When the etch step (*Si)2(*SiH)SnF + HF(g) + H2O(g) → (*Si)2SnF2 + *SiH2 + H2O(g) (HF breaking the Sn-Si dimer bond, with H2O as the proton's relay; Sn in place of the reacting Si atom) on dimerized Si(100)-(2×1) with one terminal Si-H bond per dimer atom (in-plane cell area of 1.18 nm²) is calculated with r²SCAN+rVV10, the lower limit for the imaginary reaction-coordinate frequency of the activated complex is 294 cm-1.

When the etch step (*O)3Si(OH) + HF(g) + HF(g) → (*O)2SiF(OH) + *OH + HF(g) (HF breaking the Si-O back bond, with a second HF as the proton's relay) on α-cristobalite SiO2(101) with 4.9 single silanols per nm² (1.63 nm² cell) is calculated with r²SCAN+rVV10, the lower bound on the barrier's imaginary frequency along the reaction coordinate at the transition state is 299 cm-1.